Computed values

With r²SCAN, we obtain for orthorhombic Pd3InBi2 [Cmcm] a formation energy per atom of -0.36 eV per atom.

With r²SCAN, we obtain for monoclinic NaAl2O2(PO4) [C2/c] an electron DOS effective mass of 0.48 m₀, a CB effective density of states at 300 K of 8.4e+18 cm⁻³, an energy separation between the two lowest conduction bands of 2.99 eV, a hole effective mass m_h* of 13 m₀, an effective hole mass for density of states calculations of 9.9 m₀ and a N_V (300 K) of 7.8e+20 cm⁻³.